## fluorinated monoclinic HfO2(-111), with 18.3 F per nm², one impact of a neutral 25 eV Ne atom, incident along the normal, on a line that passes 1.14 Å from F 1.0 Å above the top and 1.30 Å from Hf 0.5 Å below the top, slab at 0 K, depths below the host's highest atom, negative above it
r2SCAN molecular dynamics results
remark: one trajectory, not a mean
projectile kinetic energy at 31.8 fs: 6.85 eV
projectile kinetic energy at 65.4 fs: 1.05 eV
projectile kinetic energy at 107.3 fs: 0.52 eV
projectile kinetic energy at 149 fs: 0.08 eV
projectile kinetic energy at 223.6 fs: 0.65 eV